Simulation summary

beta-Si₃N₄, +0.8% [0001] uniaxial strain by GGA-PBE => electron band mass 0.50 m_0 [expt.: Si3N4 (amorphous): electron mass 0.5 m_e (film, approximate value)]
Ga4Al2N3P3 (P3m1), at 6 GPa by GGA-PBEsol => atomic volume 14.6 A^3/atom
Fe3CoNi8 (P2/m) by GGA-PBE => electronic density of states near the Fermi level (within about 0.4 eV) 0.793 states/eV per atom, spin polarization near the Fermi level -52.96 %, largest local magnetic moment (spin contribution) 2.784 μB
TaNb2VO10 (Pm) by GGA-PBE => E_form -2.62 eV atom⁻¹